MgBr₂ on ZrSe₂, parallel, AbC CaB stacking, atomic planes listed from the bottom, A/B/C for anions, layers strained to share one in-plane unit cell
functional: DFT (LDA)
remark: not checked against measurements
E_rel (reference: AbC AbC stacking): 57.24 meV per unit cell
perpendicular distance between facing atomic planes of neighbouring layers: 3.652 Å
electrostatic potential offset between vacuum plateaus (top minus bottom): 156.4 mV

a bilayer of HfSSe (Se-Hf-S from the bottom) on HfSe2 with its upper layer shifted 5/6 of the cell's long diagonal from AbC CaB stacking, sites lettered from the bottom, anions in capitals, strained to a common lattice, AbC AbC is at 1/3
functional: r2SCAN+rVV10
remark: not checked against measurements
E_rel (reference: AbC AbC stacking): 55.33 meV per unit cell
perpendicular distance between facing atomic planes of neighbouring layers: 3.514 Å
electrostatic potential offset between vacuum plateaus (top minus bottom): 70.5 mV

a bilayer of HfSSe (Se-Hf-S from the bottom) on HfS2 midway between AbC AbC and AbC BcA stacking, sites lettered from the bottom, anions in capitals, strained to a common lattice
functional: DFT (LDA)
remark: not checked against measurements
E_rel (reference: AbC AbC stacking): 33.75 meV per unit cell
perpendicular distance between facing atomic planes of neighbouring layers: 3.021 Å
electrostatic potential offset between vacuum plateaus (top minus bottom): 59.3 mV

SnSSe (S-Sn-Se from the bottom) on ZrSe₂ bilayer midway between AbC AbC and AbC BcA stacking, atomic planes listed from the bottom, A/B/C for anions, layers strained to share one in-plane unit cell
functional: HSE06-D3(BJ) on r2SCAN+rVV10 geometries
remark: not checked against measurements; sensitive to the layer spacing, which this method didn't relax
E_rel (reference: AbC AbC stacking): 42.03 meV per unit cell

a bilayer of PtSSe (S-Pt-Se from the bottom) on HfS2 with its upper layer shifted 1/6 of the cell's long diagonal from AbC CaB stacking, sites lettered from the bottom, anions in capitals, strained to a common lattice, AbC AbC is at 1/3
functional: r2SCAN+rVV10
remark: not checked against measurements
E_rel (reference: AbC AbC stacking): 59.00 meV per unit cell
perpendicular distance between facing atomic planes of neighbouring layers: 3.352 Å
electrostatic potential offset between vacuum plateaus (top minus bottom): 738.4 mV

a bilayer of ZrSSe (S-Zr-Se from the bottom) on ZrSe2 in AbC CaB stacking, sites lettered from the bottom, anions in capitals, strained to a common lattice
functional: HSE06-D3(BJ) on r2SCAN+rVV10 geometries
remark: not checked against measurements; sensitive to the layer spacing, which this method didn't relax
E_rel (reference: AbC AbC stacking): 128.78 meV per unit cell

a bilayer of BiTeBr (Br-Bi-Te from the bottom) on BiTeBr (Te-Bi-Br from the bottom) midway between AbC AbC and AbC BcA stacking, sites lettered from the bottom, anions in capitals
functional: rev-vdW-DF2
remark: not checked against measurements; sensitive to the choice of valence shells
E_rel (reference: AbC AbC stacking): 20.35 meV per unit cell
perpendicular distance between facing atomic planes of neighbouring layers: 3.105 Å

vertically stacked bilayer of PtSSe over PtS₂ (PtSSe ordered S-Pt-Se from below) in AbC BcA stacking, atomic planes listed from the bottom, A/B/C for anions, layers strained to share one in-plane unit cell
functional: DFT (LDA)
remark: not checked against measurements
E_rel (reference: AbC AbC stacking): 127.26 meV per unit cell
perpendicular distance between facing atomic planes of neighbouring layers: 2.875 Å
electrostatic potential offset between vacuum plateaus (top minus bottom): 662.6 mV
interlayer shear frequency ω_S in the rigid-layer model: 12.3 cm^-1
ω_LBM (rigid layers): 31.0 cm^-1

vertically stacked bilayer of ZrSSe over ZrS₂ (ZrSSe ordered S-Zr-Se from below) in AbC BcA stacking, atomic planes listed from the bottom, A/B/C for anions, layers strained to share one in-plane unit cell
functional: r2SCAN+rVV10
remark: not checked against measurements
E_rel (reference: AbC AbC stacking): 21.61 meV per unit cell
perpendicular distance between facing atomic planes of neighbouring layers: 3.130 Å
electrostatic potential offset between vacuum plateaus (top minus bottom): -54.3 mV
interlayer shear frequency ω_S in the rigid-layer model: 12.2 cm^-1
ω_LBM (rigid layers): 35.3 cm^-1
electron transfer between the layers (positive when the upper layer gains electrons): -0.09 ×10¹² cm⁻²

upper-layer-shifted HfSSe/SnS₂ bilayer, 5/12 of the long diagonal from AbC CaB, with HfSSe on top ordered S-Hf-Se from the bottom, lateral sites named A, B, C from below, anions in upper case, cations in lower case, layers strained to a common in-plane lattice, AbC AbC at 1/3
functional: r2SCAN+rVV10
remark: not checked against measurements
E_rel (reference: AbC AbC stacking): 10.05 meV per unit cell
perpendicular distance between facing atomic planes of neighbouring layers: 3.104 Å
electrostatic potential offset between vacuum plateaus (top minus bottom): -16.5 mV